DFT results

compound & symmetry & system & method & d$_{min}$(Sr–Te), q = -1 [Å] & strontium displacement from the lattice site in the -1 charge state [Å] \\
\hline
BiSbTe$_{3}$ & P2/m, monoclinic & strontium substitutional on antimony (Sr$_{\mathrm{Sb}}$), atomically ordered alloy & DD-RSH-CAM & 3.24 & 0.02 \\